First-principles data

RPBE + transition-state theory with r²SCAN vibrations run on single tungsten atom adsorbed on the Si-terminated (101) facet of C11b-structured WSi2, bulk-terminated, minimum-surface-energy termination (remark: the same calculation in r2SCAN missed its lab check on pure metals' adatoms; uses lower magnetic states in which it wasn't relaxed; this ideal face wouldn't be stable in equilibrium) finished: log10 of the defect's own diffusion coefficient in cm²/s at 300 °C (along [010]) = -10.0
r²SCAN + transition-state theory with r²SCAN vibrations run on Ti adatom on Si/Ti-terminated C54 TiSi2(100), truncated-bulk surface, axes chosen with a < b < c (remark: this method missed its lab check on pure metals' adatoms; a lower path may exist; may depend on the cell's size; uses lower magnetic states in which it wasn't relaxed; this ideal face wouldn't be stable in equilibrium; the path runs obliquely to this direction) finished: log10 of the defect's own diffusion coefficient in cm²/s at 300 °C (across [0-11]) = -18.6
PBEsol + transition-state theory with r²SCAN vibrations run on the Mo vacancy on Si-terminated C11b MoSi2(112), top atoms shifted to the lowest form found in the cut's own cell (remark: the same calculation in r2SCAN missed its lab check on pure metals' adatoms; its lowest form is Si vacancy plus Mo vacancy plus Si adatom; a lower path may exist; a lower form of the defect may exist; may depend on the cell's size; may not be converged with the cell's size; this form of the face wouldn't be stable in equilibrium; an unusually large prefactor, for which the harmonic approximation is untested) finished: log10 of the defect's own diffusion coefficient in cm²/s at 300 °C (along [11-1]) = -38.4, log10 of the surface mass-transport diffusivity δD in cm³/s at 100 °C (along [11-1], stoichiometric crystal) = -86.7, log10 of the surface mass-transport diffusivity δD in cm³/s at 300 °C (along [11-1], stoichiometric crystal) = -58.5, log10 of the surface mass-transport diffusivity δD in cm³/s at 400 °C (along [11-1], stoichiometric crystal) = -50.7